Simulation summary

compound	case	theory	remark	⁶⁷Zn quadrupole coupling constant (C_Q) [MHz]
Ga-Zn-O in the amorphous phase (Ga:Zn at. ratio 1:5)	Zn atom (bonded to 3 O and 1 H; to 4 O without the defect; 1.73 Å from the defect) at an O vacancy holding two H (charge +2; as one H on metal and a hydroxyl; the missing O was bonded to 1 Ga and 3 Zn; nearest metals Ga at 1.7 Å, Zn at 2.1 Å, Zn at 2.1 Å, Zn at 2.3 Å and Zn at 3.4 Å)	HSE06 on r²SCAN geometries	such values missed their lab check; a learned potential made the glass	-18.7